First-principles data

crystal; space group; method; remark; result; experiment
LaPdAl3; Pnma; r2SCAN meta-GGA; -; "volume-normalized absorption cross section of a small nanosphere in water (400–700 nm) 15 μm²/μm³; volume-normalized absorption cross section of a small nanosphere in water (700–1350 nm) 5.5 μm²/μm³"; -
PbFCl-type ZrOS; -; GW (G₀W₀@r²SCAN); -; "theoretical smallest direct gap 1.85 eV; renormalisation factor Z at the valence-band maximum 0.78; CBM quasiparticle weight Z 0.80; theoretical electronic band gap Eg with SOC included 1.80 eV; theoretical lowest direct bandgap including spin-orbit interaction 1.80 eV"; -
Pt2CuAu; No. 12; r2SCAN meta-GGA; -; second-order elastic constant C46 5.2 GPa; -
C15H12N2O2S; P21; r²SCAN with spin–orbit coupling; -; "magnitude of the valence-band spin splitting 0.00 meV; spin splitting ΔCB 0.00 meV"; -
Bi4MgO8; No. 2; r2SCAN meta-GGA; -; "second-order elastic constant C24 -19.3 GPa; second-order elastic constant C25 6.9 GPa; second-order elastic constant C26 -28.1 GPa; second-order elastic constant C34 -10.1 GPa; second-order elastic constant C35 29.2 GPa; second-order elastic constant C36 -20.5 GPa"; -
La2MgAg3Sn4; No. 115; r2SCAN meta-GGA; -; "Re(ε) at 633 nm 0.52; imaginary relative permittivity (2nk) at 633 nm 21"; -
Hf2Au2In; No. 136; r2SCAN meta-GGA; -; "EFG Vzz (In) 3.77 ×10²¹ V/m²; EFG asymmetry (In) 0.00; In NQCC (absolute value) 70.4 MHz; position of the highest-frequency peak in the indium NQR spectrum 11.7 MHz"; -
InSb2S4F; No. 12; r²SCAN with spin–orbit coupling; -; "magnitude of the valence-band spin splitting 0.00 meV; valence-band spin-splitting constant 0.00 eV Å; spin splitting ΔCB 0.00 meV; spin-splitting coefficient αCB 0.00 eV Å"; -
Tm2Co3Si5; No. 15; r2SCAN meta-GGA; -; "second-order elastic constant C11 295 GPa; second-order elastic constant C12 117 GPa; second-order elastic constant C13 73.4 GPa; second-order elastic constant C22 265 GPa; second-order elastic constant C23 98.8 GPa; second-order elastic constant C33 259 GPa"; -
CuCoSiS4; Imma; r2SCAN meta-GGA; -; "second-order elastic constant C44 86.6 GPa; second-order elastic constant C55 87.5 GPa; second-order elastic constant C66 51.9 GPa"; -
LaMg2Al2; No. 139; r2SCAN meta-GGA; -; ρλ product along the least favorable axis 28.9 ×10⁻¹⁶ Ω m²; -
Ba5Eu8Zn4O21; No. 87; r2SCAN meta-GGA; -; "rigidity modulus 53.4 GPa; Young modulus 140 GPa; Poisson's ratio σ 0.31; density 7.37 g/cm3; bulk modulus B 121 GPa; universal anisotropy index A^U 0.52"; -
ThS2Cl2; No. 12; HSE06 hybrid DFT; -; theoretical Eg 2.98 eV; -
Li3Tl2RhO6; C2/m; r2SCAN meta-GGA; -; "mh* along b 2.0 m_e; mh* (∥ a) 3.3 m_e; out-of-plane hole effective mass (⊥ ab) 7.9 m_e"; -
1T-MoS2; P-3m1; r²SCAN+rVV10; metallic, and in good metals electrons carry most of the heat; "bulk modulus divided by modulus of rigidity 1.36; longitudinal wave speed cL 4.55 km/s; speed of sound (transverse waves) 2.77 km/s; mean sound speed 3.06 km/s; ΘD 349 K; minimum lattice thermal conductivity 0.82 W/(m·K)"; "MoS2 (P63/mmc): Debye temperature = 290 K (calorimetric, fit at T near theta/2); MoS2 (molybdenite, P63/mmc): longitudinal speed of sound = 3.9 km/s, transverse speed of sound = 1.85 km/s"
Nb3Ir4Zn; P4/mmm; r2SCAN meta-GGA; -; "interband imaginary permittivity ε″ at 0.5 eV 47; interband imaginary permittivity ε″ at 0.75 eV 29; interband imaginary permittivity ε″ at 1 eV 16; interband imaginary permittivity ε″ at 1.25 eV 11; interband imaginary permittivity ε″ at 1.5 eV 12; interband imaginary permittivity ε″ at 2 eV 27"; -
ZrCuSiAs; P4/nmm; r2SCAN meta-GGA; -; avg. Im ε_inter for λ from 800 to 2500 nm 25; -
Ta2NbS6; No. 12; r²SCAN+rVV10; -; "5d-projected electron count per Ta site in the occupied bands 3.7; 4d-projected electron count per Nb site in the occupied bands 4.1; 3p-projected electron count per S site in the occupied bands 4.4; normalized first moment of the occupied S 3p projected density of states about EF -3.74 eV"; -
ThCoGe; Cmcm; r2SCAN meta-GGA; -; "μ0M 0.15 T; spin polarization at EF -50 %"; -
Ca2PdCu; No. 11; r2SCAN meta-GGA; -; "EFG Vzz (Pd) 4.50 ×10²¹ V/m²; EFG asymmetry (Pd) 0.41; Pd NQCC (absolute value) 71.8 MHz; position of the highest-frequency peak in the palladium NQR spectrum 20.9 MHz; EFG Vzz (Cu) 3.76 ×10²¹ V/m²; EFG asymmetry (Cu) 0.84"; -
MnPd14Pt; No. 38; r2SCAN meta-GGA; -; heat of formation -0.10 eV per atom; -
Co(IO3)2; No. 4; r²SCAN shifted to the HSE06 gap; -; "zero-frequency electronic refractive index 1.99; clamped-ion dielectric permittivity ε(∞) 3.94; refractive index at a wavelength of 589 nm 2.03; long-wavelength birefringence 0.209; Δn at 589 nm 0.228; νd 29"; -
Mg3MoH6; No. 148; r2SCAN meta-GGA; -; "minimum molybdenum–hydrogen bond distance d_min 1.83 angstrom; minimum magnesium–hydrogen bond distance d_min 1.95 angstrom"; -
BaCu2Zn9; I41/amd; r2SCAN meta-GGA; -; "average net Bader charge per Ba atom 1.15 e; average net Bader charge per Cu atom -0.36 e; average net Bader charge per Zn atom -0.05 e"; -